Computed values

compound	space group	case	experimental value	method	formation energy from the elements [eV/atom]
AgSr<sub>2</sub>F<sub>7</sub>	P2<sub>1</sub>/c	-	-	r²SCAN	-3.01
Mn<sub>5</sub>S<sub>8</sub>	C2/m	-	-	r2SCAN+rVV10	-0.87
SnSi<sub>2</sub>O<sub>5</sub>	I4<sub>1</sub>/amd	-	-	r2SCAN+rVV10	-2.35
Sr3LaScN4	P4mm	-	-	r²SCAN	-0.97
MoW<sub>2</sub>MgN<sub>6</sub>	P1	-	-	r²SCAN	-0.48
Rh<sub>5</sub>B<sub>2</sub>	C2/c	spin polarization neglected	-	r²SCAN	-0.23
GaZn<sub>2</sub>CuS<sub>4</sub>	I-4	spin polarization neglected	-	r2SCAN+rVV10	-0.84
RhVS3	Pnma	-	-	r2SCAN+rVV10	-0.90
NiCo	Pnma	-	-	PBEsol	-0.01
palladium aluminate	P-1	-	-	r²SCAN	-2.35
Ba2TeF2	I4/mmm	-	-	r2SCAN+rVV10	-3.40
MgCrC<sub>2</sub>O<sub>6</sub>	P-1	-	-	r2SCAN+U+rVV10	-1.91
SnTeO<sub>4</sub>	P2<sub>1</sub>	-	-	r2SCAN+rVV10	-1.51
GeS<sub>4</sub>	C2	-	-	r2SCAN+rVV10	-0.22
RuNbCrSe<sub>6</sub>	P-1	-	-	r2SCAN+rVV10	-0.71
RhFeLa<sub>2</sub>Te<sub>6</sub>	P-1	-	-	r2SCAN+rVV10	-1.03
Be<sub>2</sub>B<sub>6</sub>O<sub>11</sub>	P-1	-	-	r²SCAN	-2.63
PbNi<sub>2</sub>Gd<sub>3</sub>	Pnma	-	-	r²SCAN	-0.45
WCu3	P-1	-	-	r²SCAN	0.07
Pd<sub>3</sub>Ni<sub>2</sub>	P-3m1	-	-	r²SCAN	0.05
Mo<sub>3</sub>CaP	I4/mmm	-	-	r²SCAN	-0.25
Sc<sub>9</sub>O<sub>3</sub>N<sub>7</sub>	Cm	-	-	r²SCAN	-2.56
CoGe<sub>7</sub>	R-3m	-	-	r²SCAN	0.06
Ir<sub>4</sub>B	P6<sub>3</sub>/mmc	-	-	r²SCAN	-0.08
CdPt<sub>4</sub>Th<sub>5</sub>	P4/mbm	-	-	r²SCAN	-1.00
Ti9PbSi2C6	P63/mmc	-	-	r²SCAN	-0.88
TaMnBaN<sub>3</sub>	Fddd	-	-	r²SCAN	-1.11
wurtzite beryllium monoxide	-	-	formation enthalpy = -143.1 kcal/mol (298 K)	r²SCAN	-2.98
Al<sub>3</sub>MgGeN<sub>5</sub>	R3m	-	-	r²SCAN	-1.06
nickelous fluoride	Pbcn	-	NiF2 (P42/mnm): formation enthalpy = -159.5 kcal/mol, or -2.306 eV/atom (298 K)	r2SCAN+rVV10	-2.28
La2CuScS5	Pnma, no. 62	non-spin-polarized	-	r2SCAN+rVV10	-2.06
Zn<sub>3</sub>La<sub>2</sub>P<sub>4</sub>	P2<sub>1</sub>/m	-	-	r2SCAN+rVV10	-0.97